| Compound | Space group | Case | Theory | Remark | Result |
|---|---|---|---|---|---|
| zinc-blende ZnS | F-43m | +1% biaxial strain in the (111) plane | MS-PBEl | doubtful: the pseudopotential, basis or grid may have caused an error | E_strained − E_unstrained 2.322 meV/atom; average in-plane stress (σxx + σyy)/2 (tensile > 0) 1.852 GPa |
| monoclinic PtSSe | C2/m, No. 12 | -1.2% (100) biaxial strain | r2SCAN+D3(BJ) | - | E_strained − E_unstrained 3.848 meV/atom; average in-plane stress (σxx + σyy)/2 (tensile > 0) -2.439 GPa |
| rhombohedral barium hexafluorostannate | R-3m, No. 166 | uniaxial strain ε = +1% along [11-20] | SevenNet-0 (machine-learned potential) | - | E_strained − E_unstrained 0.239 meV/atom; σ_uniaxial (tensile > 0) 0.483 GPa |
| Cd3Se2Te | P3m1 | +3% biaxial strain in the (0001) plane | bond-order (force field) | - | E_strained − E_unstrained 12.93 meV/atom; average in-plane stress (σxx + σyy)/2 (tensile > 0) 2.304 GPa |